Q: What does r²SCAN give for neutral interstitial H in Ca2MnPd9 (space group P4/mmm) (24-atom cell)?
A: The largest shift of a host atom is 0.021 Å.

Q: What does r²SCAN give for BaCaRh6Ge4 (space group P6/mmm)?
A: The computed band gap is 0.0 eV.

Q: What does r²SCAN give for the (110) facet of Hf3TaFe4 (space group P4/mmm) (10.9 Å film)?
A: The work function is 4.5 eV.

Q: What does HSE give for a neutral vacancy on the Ga sublattice (site 4 of 6) in Ga6Al2N7P (space group P3m1) (48-atom cell, from the pure elements) (remark: doubtful: it includes the strain energy of another functional's geometry)?
A: The defect formation energy is 5.2 eV.